Computed values

Formula & System & Theory & Remark & Result \\
\hline
α-cristobalite SiO2(101) with 4.9 × 10¹⁴ F atoms per cm² & ligand transfer F* + AlCl(CH3)2 → CH3* + AlFCl(CH3), which hands CH3 to a top Si atom (originally bonded to 3 O and 1 F), surface area of 1.63 nm² per cell & transition-state theory on rev-vdW-DF2//r²SCAN+rVV10 & r2SCAN+rVV10 missed its lab check on barriers; a higher saddle may lie on the way & log10 of the rate of crossing the barrier in s⁻¹ (from the gas at 1 Torr, per free site, 150 °C) -6.1; log10 of the rate of crossing the barrier in s⁻¹ (from the gas at 1 Torr, per free site, 250 °C) -5.1; log10 of the rate of crossing the barrier in s⁻¹ (from the gas at 1 Torr, per free site, 350 °C) -4.4; log10 of the rate constant of crossing the barrier in s⁻¹ (from the adsorbed state, 150 °C) 1.5; log10 of the rate constant of crossing the barrier in s⁻¹ (from the adsorbed state, 250 °C) 3.4; log10 of the rate constant of crossing the barrier in s⁻¹ (from the adsorbed state, 350 °C) 4.6 \\
H-covered Si(001)-2×1, strained by −3.0% in its plane & reaction SiH4(g) + H* → SiH3* + H2(g) (exchange with a surface group; the molecule's Si atom gives one of its own H atoms to the leaving group, and takes the surface's) at a surface Si atom, 2.22 nm² cell & transition-state theory on ωB97M-V//r²SCAN+rVV10 with a CCSD(T) cluster correction & not checked against measurements & log10 of the rate of crossing the barrier in s⁻¹ (from the gas at 1 Torr, per free site, 400 °C) -12.2; log10 of the rate of crossing the barrier in s⁻¹ (from the gas at 1 Torr, per free site, 600 °C) -8.1; log10 of the rate of crossing the barrier in s⁻¹ (from the gas at 1 Torr, per free site, 800 °C) -5.4; log10 of the rate of crossing the barrier in s⁻¹ (from the gas at 1 Torr, per free site, 1000 °C) -3.5 \\
bare anatase TiO2(101) & ligand transfer O* + SO2Cl2 → O-SO2Cl* + Cl*, which hands Cl to a top Ti atom (originally bonded to 5 O), 1.55 nm² cell & transition-state theory on r²SCAN+rVV10 & not checked against measurements & log10 of the rate of crossing the barrier in s⁻¹ (from the gas at 1 Torr, per free site, 150 °C) -5.8; log10 of the rate of crossing the barrier in s⁻¹ (from the gas at 1 Torr, per free site, 250 °C) -4.7; log10 of the rate of crossing the barrier in s⁻¹ (from the gas at 1 Torr, per free site, 350 °C) -3.9; log10 of the rate constant of crossing the barrier in s⁻¹ (from the adsorbed state, 150 °C) -1.5; log10 of the rate constant of crossing the barrier in s⁻¹ (from the adsorbed state, 250 °C) 1.0; log10 of the rate constant of crossing the barrier in s⁻¹ (from the adsorbed state, 350 °C) 2.7 \\
hydrogen-passivated silicon (001) 2×1 surface with one buried Ge atom just under the reaction site & reaction GeH4(g) + H* → GeH3* + H2(g) (exchange with a surface group; the molecule's Ge atom gives one of its own H atoms to the leaving group, and takes the surface's) at a surface Si atom, A = 2.36 nm² per surface cell & transition-state theory on ωB97M-V//r²SCAN+rVV10 & not checked against measurements; a lower path may exist & log10 of the rate of crossing the barrier in s⁻¹ (from the gas at 1 Torr, per free site, 400 °C) -10.2; log10 of the rate of crossing the barrier in s⁻¹ (from the gas at 1 Torr, per free site, 600 °C) -6.6; log10 of the rate of crossing the barrier in s⁻¹ (from the gas at 1 Torr, per free site, 800 °C) -4.4; log10 of the rate of crossing the barrier in s⁻¹ (from the gas at 1 Torr, per free site, 1000 °C) -2.8; log10 of the rate constant of crossing the barrier in s⁻¹ (from the adsorbed state, 400 °C) -2.8; log10 of the rate constant of crossing the barrier in s⁻¹ (from the adsorbed state, 600 °C) 0.9 \\
Ge(111)-H surface & reaction SiH2Cl2(g) + H* → SiH2Cl* + HCl(g) (exchange with a surface group; the two bonds swap partners) at a surface Ge atom, A = 1.25 nm² per surface cell & transition-state theory on ωB97M-V//r²SCAN+rVV10 with a CCSD(T) cluster correction & not checked against measurements & log10 of the rate of crossing the barrier in s⁻¹ (from the gas at 1 Torr, per free site, 300 °C) -15.3; log10 of the rate of crossing the barrier in s⁻¹ (from the gas at 1 Torr, per free site, 400 °C) -12.6; log10 of the rate of crossing the barrier in s⁻¹ (from the gas at 1 Torr, per free site, 500 °C) -10.7; log10 of the rate constant of crossing the barrier in s⁻¹ (from the adsorbed state, 300 °C) -6.5; log10 of the rate constant of crossing the barrier in s⁻¹ (from the adsorbed state, 400 °C) -3.7; log10 of the rate constant of crossing the barrier in s⁻¹ (from the adsorbed state, 500 °C) -1.6 \\
β-Si3N4(0001) passivated by 6.0 NH2 and 6.0 NH per nm² & etch step (*N)2SiF2 + CH2F2(g) → (*N)SiF3 + *N(CH2F) (CH2F2 breaking the Si-N back bond; once the site has reacted with 1 HF; the site also has a dative bond to *NH2), surface area of 1.50 nm² per cell & transition-state theory on r²SCAN+rVV10 & this method missed its lab check on barriers & log10 of the rate of crossing the barrier in s⁻¹ (from the gas at 1 Torr, per free site, 25 °C) -39.1; log10 of the rate of crossing the barrier in s⁻¹ (from the gas at 1 Torr, per free site, 250 °C) -22.0; log10 of the rate of crossing the barrier in s⁻¹ (from the gas at 1 Torr, per free site, 600 °C) -12.6; log10 of the rate constant of crossing the barrier in s⁻¹ (from the adsorbed state, 25 °C) -34.7; log10 of the rate constant of crossing the barrier in s⁻¹ (from the adsorbed state, 250 °C) -15.1; log10 of the rate constant of crossing the barrier in s⁻¹ (from the adsorbed state, 600 °C) -4.7 \\
bare Cu(100) surface & etch step CF4(g) → CF3 (on 1 Cu) + F (on 2 Cu) (CF4 breaking its C-F bond), surface area of 1.01 nm² per cell & transition-state theory on rev-vdW-DF2//r²SCAN+rVV10 & not checked against measurements & log10 of the rate of crossing the barrier in s⁻¹ (from the gas at 1 Torr, per free site, 25 °C) -21.6; log10 of the rate of crossing the barrier in s⁻¹ (from the gas at 1 Torr, per free site, 250 °C) -10.5; log10 of the rate of crossing the barrier in s⁻¹ (from the gas at 1 Torr, per free site, 600 °C) -4.4; log10 of the rate constant of crossing the barrier in s⁻¹ (from the adsorbed state, 25 °C) -13.1 \\
GaAs(110), with one OH on each top Ga and one H on each top As & etch step *AsH + HF(g) → F (on 1 Ga) + *AsH-H (HF splitting its H-F bond), 1.35 nm² cell & transition-state theory on ωB97M-V//r²SCAN+rVV10 & not checked against measurements; a higher saddle may lie on the way; the surface is metastable, as it has a lower form & log10 of the rate of crossing the barrier in s⁻¹ (from the gas at 1 Torr, per free site, 250 °C) -6.6; log10 of the rate of crossing the barrier in s⁻¹ (from the gas at 1 Torr, per free site, 600 °C) -3.1; log10 of the rate constant of crossing the barrier in s⁻¹ (from the adsorbed state, 25 °C) -15.8; log10 of the rate constant of crossing the barrier in s⁻¹ (from the adsorbed state, 250 °C) -3.8; log10 of the rate constant of crossing the barrier in s⁻¹ (from the adsorbed state, 600 °C) 2.6 \\